Q: What does LDA on rescaled PBEsol geometries give for the close-packed steps, alternately of type A and type B, between (0001) terraces of titanium [P63/mmc] (non-reconstructed (0 1 -1 11) vicinal with single-height steps separating terraces of width 13.8 Å, per-step average over the alternating pair) (remark: the same calculation in r2SCAN+rVV10 missed its lab check)?
A: The energy to form one repeat length of step edge is 243 meV and the E_step per unit length is 84.8 meV/Å.

Task: estimate the r2SCAN+rVV10 on rescaled PBEsol geometries result for the [11-2]-oriented open step edge on the (111) face of nickel disilicide (cubic fluorite, unreconstructed, terrace termination: full Si-Ni-Si layer, step height: one layer, vicinal plane: (375), terrace width: 9.5 Å, edge: second lowest in PBEsol energy at midpoint μ, least coordinated edge atom: Si (CN 5), edge composition: stoichiometric) (remark: this method missed its lab check).
Answer: energy to form one repeat length of step edge 1170 meV and E_step per unit length 177.7 meV/Å

Task: estimate the RPBE on rescaled PBEsol geometries result for the [1-10] step on the (110) surface of copper [Fm-3m] (vicinal model: unreconstructed (5 5 -1), single-height steps, terrace width = 8.9 Å) (remark: the same calculation in r2SCAN+rVV10 missed its lab check).
Answer: energy to form one repeat length of step edge 0 meV and E_step per unit length 0.1 meV/Å

Q: What does LDA on rescaled PBEsol geometries give for the open step along [11-2] on the Ti-ended (111) surface of TiN [Fm-3m] (unreconstructed, one layer high, from the vicinal (7 11 9) surface with terraces 13.4 Å wide, second lowest-energy edge termination in PBEsol at midway chemical potentials, whose least coordinated atom is Ti with 2 neighbours, stoichiometric) (remark: the same calculation in r2SCAN+rVV10 missed its lab check; the unreconstructed terrace may be unstable against steps)?
A: The energy to form one repeat length of step edge is 768 meV and the E_step per unit length is 150.0 meV/Å.

Q: What does DFT-PBEsol give for the [001] step on the (110) surface of rhodium [Fm-3m] (vicinal model: unreconstructed (210), single-height steps, terrace width = 4.0 Å) (remark: the same calculation in r2SCAN+rVV10 missed its lab check)?
A: The energy to form one repeat length of step edge is 309 meV and the E_step per unit length is 81.8 meV/Å.

Task: estimate the LDA on rescaled PBEsol geometries result for the step running along [1-210] that results from misorientation towards (10-10) on the (10-11) surface of cobalt [P63/mmc] ((40-43) vicinal slab, no reconstruction, step height 1 layer, terrace width 17.0 Å, short first interlayer spacing on the terrace, lowest-energy step-edge termination (PBEsol), minimum coordination number 8 at Co) (remark: the same calculation in r2SCAN+rVV10 missed its lab check; depends on the convention for the terraces' area, here their perpendicular projection).
Answer: energy to form one repeat length of step edge 120 meV and E_step per unit length 49.3 meV/Å

Q: What does DFT-PBEsol give for the [010] step on the (100) surface of platinum [Fm-3m] (vicinal model: unreconstructed (301), single-height steps, terrace width = 5.9 Å) (remark: the same calculation in r2SCAN+rVV10 missed its lab check)?
A: The energy to form one repeat length of step edge is 287 meV and the E_step per unit length is 73.2 meV/Å.